DFT results

compound  space group  theory  electron band mass [m0]
AuScS<sub>2</sub>  R-3m  DFT (LDA)  0.35